DFT results

We ran DFT-LDA on the (001) surface of BaAsF (space group Cmcm) (6.5 Å film) (remark: doubtful: the gap is so narrow that the bands may be crossed or inverted) and found that its calculated VBM–CBM gap is 0.06 eV.

When LaAuZn2 (space group Cmcm) is calculated with MACE-MPA-0 (machine-learned potential), the cell volume per atom is 21.3 A^3/atom.

We ran r2SCAN meta-GGA on Ba3Rh3CuIr2Sn6 (space group F222) and found that its cell volume per atom is 24.4 A^3/atom.

We ran vdW-DF2 on the (100) surface of MnFe7 (space group I4/mmm) (5.9 Å film) (remark: doubtful: it includes the strain energy of another functional's geometry) and found that its surface energy per unit area is 2.25 J/m².